DFT results

## NaHS (Cc)
DFT-r2SCAN results
density: 1.41 g/cm³
cohesive energy: 2.93 eV/atom
lab value: NaHS (R-3m): density = 1.79 g/cm³ (given as specific gravity)

## Mn$_2$Fe$_2$O$_5$ (Cmcm)
r2SCAN+U results
density: 5.37 g/cm³
energy above competing phases: 55 meV/atom

## AgRuF6 (R-3)
r2SCAN+rVV10 results
density: 4.84 g/cm³
energy above competing phases: -73 meV/atom
cohesive energy: 3.75 eV/atom

## Ca2Ga3Al (P3m1)
DFT-r2SCAN results
density: 4.10 g/cm³
cohesive energy: 3.25 eV/atom
states at Fermi level: 0.11 per eV per atom

## ZnMnFeO$_4$ (C2/c)
r2SCAN+U results
density: 5.30 g/cm³
energy above competing phases: 7 meV/atom

## Fe5Rh9Sn5 (I-4)
DFT-PBE results
density: 10.00 g/cm³
energy above competing phases: 42 meV/atom
cohesive energy: 5.08 eV/atom
states at Fermi level: 0.63 per eV per atom

## BaCdGeS$_4$ (I$\bar{4}$)
DFT-r2SCAN results
density: 3.98 g/cm³
energy above competing phases: 31 meV/atom
cohesive energy: 3.86 eV/atom
lab value: BaCdGeS4 (orthorhombic, Fdd2): density = 4.08 g/cm³ (calculated from X-ray cell)

## CaTi2O4-type FeCr$_2$O$_4$
r2SCAN+U results
density: 5.54 g/cm³
energy above competing phases: 117 meV/atom
lab value: FeCr2O4 (chromite, spinel, Fd-3m): density = 5.09 g/cm³ (X-ray density)